DFT results

compound, symmetry, system, theory, remark, surface energy [J/m²]
Al2 C2 Mo1 Nb3, No. 156, "(11-20) surface plane, d_slab = 6.1 Å", PET-OMat-S (machine-learned potential), -, 2.42
rock-salt gallium(II) telluride, -, "(1 1 0) surface plane, d_slab = 10.2 Å", r2SCAN, -, 0.41
Cu1 Ge2 Pt3 Sc3, No. 189, "(10-10) surface plane, d_slab = 11.4 Å", r2SCAN+SOC, doubtful: it includes the strain energy of another functional's geometry, 1.82
Mg1 Zn1 Zr4, No. 123, "(1 1 0) surface plane, d_slab = 4.4 Å", r2SCAN, -, 1.55
Ga1 Ge1 Mg2, No. 11, "(0 1 0) surface plane, d_slab = 4.0 Å", PBEsol, -, 0.73
Co1 Cu1 Ni4, No. 123, "(1 0 1) surface plane, d_slab = 7.2 Å", SevenNet-l3i5 (machine-learned potential), -, 2.25
Co1 P1 Te1, No. 31, "(1 0 0) surface plane, d_slab = 3.6 Å", r2SCAN, -, 0.89
BiTaO4 (bismuth tantalate), No. 8, "(0 1 0) surface plane, d_slab = 7.9 Å", HSE06, -, 0.48
S1 Se1 Te1 Zn3, No. 44, "(1 0 0) surface plane, d_slab = 4.0 Å", r2SCAN, -, 0.31
F8 Ni1 Y2, No. 12, "(1 1 0) surface plane, d_slab = 16.5 Å", LDA, doubtful: it includes the strain energy of another functional's geometry, 1.26
Cr1 K1 Li1 O4, No. 82, "(1 0 0) surface plane, d_slab = 11.0 Å", HSE06, -, 0.16
Ga2 Mn5 Zn1, No. 139, "(1 0 0) surface plane, d_slab = 5.6 Å", HSE06, doubtful: it includes the strain energy of another functional's geometry, 1.12
Co4 In1 S8, No. 216, "(0 0 1) surface plane, d_slab = 9.6 Å", PBEsol, -, 0.36
C1 In2 Ti4, No. 141, "(0 0 1) surface plane, d_slab = 19.1 Å", PBEsol, -, 1.28
Hf1 N2 Y1, No. 166, "(11-20) surface plane, d_slab = 4.9 Å", SevenNet-0 (machine-learned potential), -, 2.14
CaMg6Zn6, P6/mmm, "(10-11) surface, 12.6 Å film", optB88-vdW, doubtful: it includes the strain energy of another functional's geometry, 1.10